{"formula": "Hf3NZr", "sg": "Pm-3m", "xc": "r2SCAN meta-GGA", "mean Bader charge (Hf) [e]": 0.63, "mean Bader charge (Zr) [e]": 0.20, "mean Bader charge (N) [e]": -2.08}
{"formula": "In9KNa3", "sg": "Cmce", "xc": "r2SCAN meta-GGA", "energy above hull [meV/atom]": 0.0, "cohesive energy [eV/atom]": 2.25, "density [g/cm³]": 5.21}
{"formula": "AlCrIrO6", "sg": "P4_2nm", "xc": "r2SCAN+U", "electron mass (in the ab plane) [m_e]": 2.9, "electron mass (along c) [m_e]": 3.2}
{"formula": "LaZr4N6", "sg": "Cmcm", "xc": "r2SCAN meta-GGA", "colour CIELAB (L*)": 54, "colour CIELAB (a*)": -1, "colour CIELAB (b*)": -12, "colour CIELAB (C*)": 13}
{"formula": "Sr2MgGa3", "sg": "Fmmm", "xc": "r2SCAN meta-GGA", "absorption of a small sphere in water (400 to 700 nm) [μm²/μm³]": 23, "absorption of a small sphere in water (700 to 1350 nm) [μm²/μm³]": 5.0}
{"formula": "AgSn5Te6", "sg": "C2/m", "xc": "r2SCAN+rVV10", "volume [Å³/atom]": 30.1}
{"formula": "C11H13N5O4S", "sg": "P-1", "xc": "r2SCAN+rVV10", "mean Bader basin volume (C) [Å³]": 8.7, "mean Bader basin volume (H) [Å³]": 5.6, "mean Bader basin volume (O) [Å³]": 15.6, "mean Bader basin volume (N) [Å³]": 15.3, "mean Bader basin volume (S) [Å³]": 5.9}
{"formula": "CCrV3", "sg": "C2/m", "xc": "r2SCAN meta-GGA", "elastic constant (C11) [GPa]": 340, "elastic constant (C12) [GPa]": 109, "elastic constant (C13) [GPa]": 79.8, "elastic constant (C22) [GPa]": 386, "elastic constant (C23) [GPa]": 91.8, "elastic constant (C33) [GPa]": 361}
{"formula": "La2Si", "sg": "P-62m", "xc": "r2SCAN meta-GGA", "formation energy [eV/atom]": -0.59}
{"formula": "Y6C2O2N", "sg": "C2/m", "xc": "r2SCAN meta-GGA", "reflectance (450 nm) [%]": 24, "reflectance (550 nm) [%]": 29, "reflectance (633 nm) [%]": 29, "reflectance (650 nm) [%]": 28}
{"formula": "dhcp Pd", "xc": "r2SCAN meta-GGA", "permittivity at 633 nm (ε1)": -15, "permittivity at 633 nm (ε2)": 21}
{"formula": "CuMoO6Te", "sg": "P2_12_12", "xc": "r2SCAN+U+rVV10", "computed band gap [eV]": 2.02}
{"formula": "O2Si", "sg": "Cmce", "xc": "r2SCAN meta-GGA", "field gradient Vzz (Si) [×10²¹ V/m²]": -0.47, "field gradient's asymmetry (Si)": 0.91}
{"formula": "AgCaCuSn2", "sg": "I-4m2", "xc": "r2SCAN meta-GGA", "reflectance (450 nm) [%]": 52, "reflectance (550 nm) [%]": 42, "reflectance (633 nm) [%]": 42, "reflectance (650 nm) [%]": 42}
{"formula": "As2BaIn2O7", "sg": "R32", "xc": "r2SCAN meta-GGA", "quadrupole coupling size (In) [MHz]": 170, "highest NQR line (In) [MHz]": 28.4, "field gradient Vzz (As) [×10²¹ V/m²]": -24.5, "field gradient's asymmetry (As)": 0.00, "quadrupole coupling size (As) [MHz]": 184, "highest NQR line (As) [MHz]": 92.0}
{"formula": "BaBiPtSb", "sg": "Cmcm", "xc": "r2SCAN+rVV10", "unscreened plasma energy of free electrons [eV]": 3.81, "least unscreened plasma energy over polarisations [eV]": 2.47, "lowest plasmon [eV]": 11.23, "plasmonic quality −ε1/ε2 at 633 nm": 0.01, "sunlight absorbed by an opaque piece [%]": 46, "daylight through a 10 nm film [%]": 37}